Simulation summary

| Crystal | Case | Functional | Remark | Stable charge state at the VBM of InP [e] | Favored charge state under n-type-limit conditions, E_F = E_C of InP [e] |
|---|---|---|---|---|---|
| O vacancy with added F near the interface of Al2O3 on InP(001) terminated by In | 0.1 Å into the amorphous Al2O3 from interface 1, the upper cation-terminated (001) face of InP against Al2O3 | TASK | one site in one model; shallow levels aren't counted; includes a wider rearrangement of the stack | 1 | 0.00 |